{"compound": "Cr1 N5 Ti2 Zr2", "space_group": "I4mm", "system": "V_Ti^0 center (site 1 of 2), 50-atom cell", "method": "HSE12s", "remark": "not the ground state; doubtful", "M_tot per cell [μ_B]": 13.26}
{"compound": "C3A(101) surface", "space_group": "I4/mmm", "system": "7.2 Å film", "method": "GGA-PBEsol", "E_surf [J/m^2]": 1.0}